Computed values

An ordered monolayer of the phosphonic acid C12H24F3O3P (R-PO(OH)2 → RPO3H* + ½ H2, R = 12,12,12-trifluorododecyl) on clean Ir(111) (3.14 molecules per nm², 1 per cell) was studied in rev-vdW-DF2 (remark: this kind of calculation missed its lab check; such tilts were far too large), where its chain tilt with respect to the substrate normal equals 54 °. Within rev-vdW-DF2, an ordered monolayer of the phosphonic acid C7H9O3P (R-PO(OH)2 → RPO3H* + ½ H2, R = benzyl) on clean Co(0001) (3.17 molecules per nm², 1 per cell) (remark: this kind of calculation missed its lab check; such tilts were far too large) is found to have a chain tilt with respect to the substrate normal of 70 °. Within rev-vdW-DF2, an ordered monolayer of the carboxylic acid C7HF5O2 (R-COOH → RCOO* + ½ H2, R = pentafluorophenyl) on bare Pt(111) (3 molecules per nm², 1 per cell) (remark: this kind of calculation missed its lab check; such tilts were far too large) is found to have a chain tilt with respect to the substrate normal of 5 °. An ordered monolayer of the aminosilane C22H49NSi (O-H* + R-SiMe2(NMe2) → O-SiMe2R* + HNMe2, R = octadecyl) on hydroxylated monoclinic HfO2(-111), with 2.3 terminal OH and 2.3 bridging OH per nm² (2.29 molecules per nm², 1 per cell) was studied in rev-vdW-DF2 (remark: this kind of calculation missed its lab check; such tilts were far too large), where its chain tilt with respect to the substrate normal equals 66 °. Within rev-vdW-DF2, an ordered monolayer of the alkyne C10H18 (R-C≡CH → RCC* + ½ H2, R = octyl) on clean Ni(111) (3.85 molecules per nm², 1 per cell) (remark: this kind of calculation missed its lab check; such tilts were far too large) is found to have a chain tilt with respect to the substrate normal of 50 °. Within rev-vdW-DF2, an ordered monolayer of the phosphonic acid C10H6F17O3P (R-PO(OH)2 → RPO3H* + H*, R = 1H,1H,2H,2H-perfluorodecyl, H* on a surface anion) on bare wurtzite ZnO(10-10) (1.99 molecules per nm², 1 per cell) (remark: this kind of calculation missed its lab check; such tilts were far too large) is found to have a chain tilt with respect to the substrate normal of 62 °. Within rev-vdW-DF2, an ordered monolayer of the carboxylic acid C9H18O2 (R-COOH → RCOO* + ½ H2, R = octyl) on clean Nb(110) (4.34 molecules per nm², 1 per cell) (remark: this kind of calculation missed its lab check; such tilts were far too large; a carboxylate has bent over, and binds through its carbon too) is found to have a chain tilt with respect to the substrate normal of 39 °. An ordered monolayer of the carboxylic acid C7HF5O2 (R-COOH → RCOO* + H*, R = pentafluorophenyl, H* on a surface anion) on uncovered (110) surface of SnO2 with the rutile structure (2.33 molecules per nm², 1 per cell) was studied in rev-vdW-DF2 (remark: this kind of calculation missed its lab check; sensitive to the slab's thickness; such tilts were far too large), where its chain tilt with respect to the substrate normal equals 6 °. An ordered monolayer of the thiol C6H6S (R-SH → RS* + ½ H2, R = phenyl) on clean Rh(111) (3.22 molecules per nm², 1 per cell) was studied in rev-vdW-DF2 (remark: this kind of calculation missed its lab check; such tilts were far too large), where its chain tilt with respect to the substrate normal equals 61 °. Within rev-vdW-DF2, an ordered monolayer of the phosphonic acid C12H27O3P (R-PO(OH)2 → RPO3H* + ½ H2, R = dodecyl) on bare Ti(0001) (4.49 molecules per nm², 1 per cell) (remark: this kind of calculation missed its lab check; r2SCAN+rVV10's magnetism here may be an artefact; such tilts were far too large; without spin, though the layer may be magnetic) is found to have a chain tilt with respect to the substrate normal of 37 °. Within rev-vdW-DF2, an ordered monolayer of the aminosilane C10H12F5NSi (O-H* + R-SiMe2(NMe2) → O-SiMe2R* + HNMe2, R = pentafluorophenyl) on OH-terminated 4H-SiC(0001), one OH per outermost Si atom (2.04 molecules per nm², 1 per cell) (remark: this kind of calculation missed its lab check; on the hexagonally stacked one of this polytype's two terraces; such tilts were far too large) is found to have a chain tilt with respect to the substrate normal of 60 °. Within rev-vdW-DF2, an ordered monolayer of the thiol C4H10S (R-SH → RS* + ½ H2, R = butyl) on uncoated W2N(001) in the tetragonal β-Mo2N structure type (5.46 molecules per nm², 1 per cell) (remark: this kind of calculation missed its lab check; such tilts were far too large) is found to have a chain tilt with respect to the substrate normal of 26 °. Within rev-vdW-DF2, an ordered monolayer of the amine C10H6F17N (R-NH2 → RNH2*, R = 1H,1H,2H,2H-perfluorodecyl) on bare θ-TaN(0001), ending in Ta (2.69 molecules per nm², 1 per cell) (remark: this kind of calculation missed its lab check; such tilts were far too large) is found to have a chain tilt with respect to the substrate normal of 50 °. An ordered monolayer of the phosphonic acid C12H27O3P (R-PO(OH)2 → RPO3H* + H*, R = dodecyl, H* on a surface anion) on bare (110)-oriented RuO2 surface (2.55 molecules per nm², 1 per cell) was studied in rev-vdW-DF2 (remark: this kind of calculation missed its lab check; r2SCAN+rVV10's magnetism here may be an artefact; such tilts were far too large; without spin, though the layer may be magnetic), where its chain tilt with respect to the substrate normal equals 63 °. Within rev-vdW-DF2, an ordered monolayer of the silanetriol C18H40O3Si (O-H* + R-Si(OH)3 → O-Si(OH)2R* + H2O, R = octadecyl) on ZrO2(-111) (monoclinic), hydroxylated, 4.5 bridging OH·nm⁻² (2.25 molecules per nm², 1 per cell) (remark: this kind of calculation missed its lab check; such tilts were far too large; the silanes aren't cross-linked; protons moved, so the layer isn't quite the equation's product; includes a rearrangement of the surface) is found to have a chain tilt with respect to the substrate normal of 67 °. An ordered monolayer of the carboxylic acid C11H5F17O2 (R-COOH → RCOO* + H*, R = 1H,1H,2H,2H-perfluorodecyl, H* on a surface anion) on bare tetragonal SrTiO3(001), TiO2-ended (1.65 molecules per nm², 1 per cell) was studied in rev-vdW-DF2 (remark: this kind of calculation missed its lab check; such tilts were far too large), where its chain tilt with respect to the substrate normal equals 72 °.